First-principles data

La2NiO5 (Cm) / r²SCAN+U (remark: the magnetic order is undecided) / total magnetic moment per atom 0.13 μB/atom
intermetallic Sn₃Bi₂ (#164) / r²SCAN+rVV10 / total magnetic moment per atom 0.00 μB/atom
Sc₂BiS (scandium bismuth sulfide) (#166) / r2SCAN / shear modulus G 48 GPa / modulus of elasticity 120 GPa
BaAg₄O₃ (barium silver oxide) (#57) / r²SCAN+rVV10 / heat of formation -0.86 eV/atom
Y₂Zn₂TaN₅ (yttrium zinc tantalum nitride) (#166) / r2SCAN / heat of formation -0.92 eV/atom
Cu3Co9O16 (P-4m2) / r²SCAN+U / total magnetic moment per atom 0.07 μB/atom
Co₂Zr₂TaN₅ (cobalt zirconium tantalum nitride) (#2) / r2SCAN / total magnetic moment per atom 0.03 μB/atom
Cs2PtGe3 (P-62m) / r2SCAN / total magnetic moment per atom 0.00 μB/atom